- lithium calcium uranium sulfide (LiCaUS₄) (Imma, no. 74): DFT-HSE06 computed band gap 2.37 eV
- strontium lanthanum aluminum oxide (Sr₂LaAl₂O₇) (I4/mmm, no. 139): DFT-HSE06 computed band gap 0.00 eV
- nickel gallium chromium sulfide (NiGaCr₄S₈) (F4̄3m, no. 216): DFT-HSE06 computed band gap 1.42 eV
- potassium sodium neptunium oxide (K₃Na₂NpO₆) (C2/m, no. 12): DFT-HSE06 computed band gap 3.30 eV
- rubidium indium neptunium bromide (RbIn₂NpBr₆) (R3, no. 146): r2SCAN+U computed band gap 2.77 eV
- potassium sodium ruthenium fluoride (K₂NaRuF₆) (P2₁/c, no. 14): DFT-HSE06 computed band gap 2.72 eV
- Cd(BF₄)Br (C2/m, no. 12): r2SCAN+rVV10 computed band gap 3.85 eV
- potassium radium americium oxide (K₂RaAm₂O₇) (I4/mmm, no. 139): DFT-HSE06 computed band gap 2.86 eV
- palladium nitrate (P2₁/c, no. 14): DFT-HSE06 computed band gap 3.54 eV
- lanthanum nickel oxide (LaNi₂O₄) (C2/c, no. 15): DFT-HSE06 computed band gap 2.09 eV
- MgAu2Zn (P63/mmc): DFT-r2SCAN computed band gap 0.00 eV
- magnesium platinum germanide (Mg₂Pt₂Ge) (C2/c, no. 15): DFT-HSE06 computed band gap 0.00 eV